{"formula": "the gas-phase abstraction Ru(EtCp)2 + CH3 → Ru(cyclo[C(CH2CH2)CHCHCHCH])(EtCp) + CH4", "xc": "ωB97X-D3(BJ)", "ΔrS(298 K, 1 bar) [J/(mol K)]": 1.9, "ZPE correction to ΔH_rxn [kJ/mol]": 0.1}
{"formula": "H3PO4-induced splitting of the Si–N bond in a water-solvated silicon nitride cluster (Si(OH)3-NHSiF3)", "case": "3 additional explicit water molecules, 1 M etchant, associative mechanism", "xc": "LC-ωPBE-D3(BJ)/SMD//B3LYP-D4", "remark": "this method missed its lab check", "ΔG of the reactant complex vs. separated reactants (25 °C) [kJ/mol]": 21.6, "G_rel of the 1st TS (forming Si–O bond, 25 °C, zero at separated reactants) [kJ/mol]": 41.5, "free-energy difference at 25 °C (first intermediate, an adduct, minus separated reactants) [kJ/mol]": 32.6, "Gibbs free energy of the second transition state (H transfer) relative to the separated reactants at 25 °C [kJ/mol]": 43.9, "Gibbs free energy change from the separated reactants to the second intermediate, an adduct, at 25 °C [kJ/mol]": 31.9, "free energy of the H-transfer transition state TS3 relative to the isolated reactants at 25 °C [kJ/mol]": 65.1}
{"formula": "clean molybdenum (110) surface", "case": "MoO2Cl2 adsorbed on a full inhibitor layer of phenol (bound by phenol → C6H5O* + ½ H2; 2.6 per nm²), less one molecule per cell,, 1.54 nm² surface unit cell", "xc": "transition-state theory on optB88-vdW//r2SCAN+rVV10", "remark": "not checked against measurements; with estimated vibrations", "Arrhenius parameter Ea of molecular desorption at 400 °C [eV]": 4.55, "log10 k_des (k_des in s⁻¹) for desorption of the intact molecule at 250 °C": -25.7, "log10 k_des (k_des in s⁻¹) for desorption of the intact molecule at 400 °C": -15.9, "log10 k_des (k_des in s⁻¹) for desorption of the intact molecule at 550 °C": -9.7}
{"formula": "bare m-WO3(001) surface", "case": "ordered monolayer of the alcohol C8H18O (R-OH → RO* + H*, R = octyl, H* on a surface anion), 3.69 molecules per square nanometre, with 2 in the computational cell", "xc": "optB88-vdW on rev-vdW-DF2 geometries", "remark": "this kind of calculation missed its lab check; such changes were mostly too negative; protons moved, so the layer isn't quite the equation's product", "work function shift ΔΦ on coating (vacuum-level step, excluding band bending) [eV]": -1.83}
{"formula": "surface reaction CH3(ads) + O(ads) → CH2(ads) + OH(ads) on Ru(10-11)", "xc": "rev-vdW-DF2", "remark": "this method missed its lab check", "Ea relative to separately adsorbed reactants [eV]": 1.37}
{"formula": "originally adsorbate-free amorphous HfO2 following an uptake of 7.5 HCl per nm²", "case": "reaction HCl(g) → HCl(surface, split or whole), surface unit cell of 1.20 nm²", "xc": "HSE06//r2SCAN+rVV10", "remark": "not checked against measurements; a rebuilt layer, which a real surface needn't reach; one patch of a glass that a learned potential made", "mean energy of reaction for building up this coverage from zero [eV]": -1.09, "ΔEr averaged over the coverage interval starting at 5.0 nm⁻² and ending at this coverage [eV]": -0.46}
{"formula": "the aqueous cleavage of the Si-N bond of Si(SiH3)(NH2)2-NHSiH3 (a cluster model of silicon-rich nitride) by F⁻", "case": "3 further explicit waters, etchant at 1 mol/L, associative path", "xc": "LC-ωPBE-D3(BJ)/SMD//B3LYP-D4", "remark": "this method missed its lab check; the change with temperature is unreliable; the vibrations don't confirm a saddle; ωB97M-V's Si-N barriers are far below those from measured etch rates", "log10 of the per-bond transition state theory rate in s⁻¹ at 80 °C in 1 M etchant": -1.5}
{"formula": "SiH2⁻ + H2O channel of dissociative attachment to SiH2(OH2) in the gas phase", "xc": "CCSD(T)//ωB97X-D3(BJ)", "remark": "not checked against measurements", "thermochemical reaction threshold ΔE(0 K) [eV]": -0.54}